First-principles data

- α-cristobalite SiO2(101) with 4.9 single silanols per nm², band of the O-H stretch of hydrogen-bonded OH bonded to Si (one mode per cell) at the reacting site before the step O-MoCl3(OH)* + H2O → O-MoCl2(OH)2* + HCl (earlier: MoCl5 binds at O-H and loses Cl as HCl, then H2O replaces the grafted group's Cl with OH, releasing HCl), 1.6 nm² cell: r2SCAN+rVV10 (remark: such values missed their lab check in r2SCAN+rVV10; rough for a hydrogen-bonded group) 0→1 transition wavenumber (Morse oscillator estimate) 3438 cm⁻¹